Within rev-vdW-DF2, atomic I adsorbed on Al/Cu-terminated θ-CuAl2(101) is found to have a shortest bond from adsorbate I to surface Al of 2.63 Å and a shortest bond from adsorbate I to surface Cu of 2.74 Å.